DFT-PBE gives AlLaSc (P6₃/mmc) a mean atomic volume of 25.9 Å^3/atom.

DFT-r2SCAN predicts that CsSn₃ (P6₃/mmc) has a mean atomic volume of 40.2 Å^3/atom.

DFT-HSE06 predicts that CsLiSe₃Zr (Cmcm) has a theoretical direct band gap of 1.81 eV.

DFT-r2SCAN predicts that La₄O₁₈Sr₂Ti₅ (R3̄) has a heat of formation of -3.58 eV atom⁻¹.

r2SCAN, of the electrons alone gives TlGaTe2 (I4/mcm) a refractive index anisotropy (Δn) of 0.162 and a RI of 3.427.

DFT-r2SCAN gives HgO₂Pb (R3̄m) a static dielectric constant of 38.3.

DFT-PBEsol predicts that Mg₃Pd₃Sb₂Sn (I4̄m2) (wavelength: 633, thickness: 10) has a CIELAB b* of -9, a chroma C* of 47, a fraction of incident solar radiation absorbed by a flat surface of 33 %, a daylight transmittance at a film thickness of 10 nm of 74 %, a width of the spectral range with hyperbolic behavior of 0.00 eV and a polarised reflectance contrast ΔR at 633 nm of 6 points.

DFT-r2SCAN predicts that Y2CBr2 (R-3m) has a theoretical Kane energy at the minimum direct band gap of 1.06 eV and a theoretical offset of the absorption edge above Eg of 0.05 eV.

DFT-r2SCAN predicts that Li₃Pd₂Pt (P6̄2m) has an electron-phonon resistivity at 300 K of 4.1 uOhm cm.

DFT (LDA) gives Ta₃Te₂ (I4/mmm) a heat of formation of -0.26 eV atom⁻¹.

Boltzmann equation in r2SCAN gives CoMgO₄Rh (Imma) (temperature: 300) a mean κ_lat at T = 300 K obtained by solving the phonon Boltzmann equation with r2SCAN force constants of 55.65 W m⁻¹ K⁻¹, a minimum over directions of the r2SCAN lattice thermal conductivity (LTC) at 300 K of 50.70 W m⁻¹ K⁻¹, a ratio of maximum to minimum directional lattice thermal conductivity at 300 K from the Boltzmann transport equation with the r2SCAN functional of 1.19, a ⟨Γ/ω⟩ (phonon BTE, r2SCAN, 300 K) of 0.4 % and a proportion of κL due to wave-like phonon tunnelling at 300 K (Boltzmann equation, r2SCAN) of 1 %.

DFT-r2SCAN gives InN₄NbTi (Cmc2₁) a mean atomic volume of 11.2 Å^3/atom.

r2SCAN+rVV10 predicts that B1 NY has a magnetic moment of 0.00 Bohr magnetons per atom.

DFT-r2SCAN gives Ag₂Li₂Mg₄Si₃ (Immm) a mean atomic volume of 17.6 Å^3/atom.

HSE06+D3 gives K2H(NH2) (Cm) a mean atomic volume of 15.5 Å^3/atom.

a thermal average over PBEsol's bands (fitted to HSE06's) predicts that LiS₂Sm (R3̄m) (carriers: both) has an n-type conductivity effective mass from HSE06 bands of 0.446 m_0 and a valence-band conductivity effective mass based on HSE06 bands of 0.888 m_0.

DFT-r2SCAN predicts that Ga₆Ni₅ (P3̄m1) has a mean atomic volume of 12.7 Å^3/atom.

r2SCAN+rVV10 predicts that CsHg₂ (Imma) has a theoretical band-gap energy of 0.00 eV.

DFT-r2SCAN gives GaNbO₆Pb₂ (Cm) an effective hole mass mh* along the direction of largest mass of 1.66 m_0, an energy separation between the highest and second-highest valence bands at the VBM k-point of 0.66 eV, a minimum interband spacing to the next-higher band over near-edge electron states of 0.30 eV, a smallest energy separation to the next band among states near the valence band maximum of 0.23 eV, a magnitude of the exchange splitting of the conduction band edge of 0.00 eV and an energy separation between the VBM and the opposite-spin valence band edge of 0.00 eV.

r2SCAN+rVV10 gives F₆Pb₂Sn (P2/c) a D_calc of 7.28 g/cm3, an energy relative to competing phases of -2 meV atom⁻¹ and an E_coh of 4.22 eV atom⁻¹.

DFT-r2SCAN gives AlCa₂Hg (P4/mmm) a fraction of incident solar radiation absorbed by a flat surface of 31 %, a Q_LSP (−ε′/ε″) at 350 nm of 0.76, a power reflection coefficient at 350 nm of 52 %, a daylight transmittance at a film thickness of 10 nm of 40 %, a polarised reflectance contrast ΔR at 350 nm of 0 points and a middle principal plasma frequency normalised by the highest of 0.79.

DFT-r2SCAN predicts that L10 FeNi has a D_calc of 8.52 g/cm3, an energy relative to competing phases of -8 meV atom⁻¹, an E_coh of 4.76 eV atom⁻¹ and a Fermi-level density of states of 0.61 per eV per atom. Experimentally, FeNi (tetrataenite, P4/mmm) has a density of 8.275 g/cm³ (calculated from cell).

DD-r2SCANH with spin-orbit coupling predicts that defect chalcopyrite Ga₂HgSe₄ has a theoretical band-gap energy of 1.97 eV. In the lab, Ga2HgSe4 (I-4) shows a band gap of 1.95 eV (300 K, unpolarized, optical absorption).

DFT-r2SCAN gives CaMg2P2 (P-3m1) a theoretical band-gap energy of 1.77 eV.